Computed values

Compound	System	Functional	Remark	Molecular E_ads, negative for exothermic adsorption [eV]
SiOCH model surface of methylated a-SiO2 (2.8 Si-CH3/nm², 1.4 OH/nm²)	phenylphosphonic acid adsorbed, 1.45 nm² of surface per supercell	r²SCAN+rVV10	not checked against measurements; one patch of a glass that a learned potential made; the slab may have a lower form	-1.43